| compound | system | method | remark | ³¹P isotropic hyperfine interaction a_iso [MHz] | ³¹P anisotropic hyperfine coupling constant b (A∥ = a + 2b) [MHz] |
|---|---|---|---|---|---|
| 3C-gallium monophosphide | P_Ga defect, charge -1, spin 1/2, about C3v symmetry, nucleus: P with 3 P at 2.29 to 2.30 Å, part of the defect and with the most spin | DD-PBE0 on HSE06 geometries | the isotropic part lacks core polarization | 1785 | 95.6 |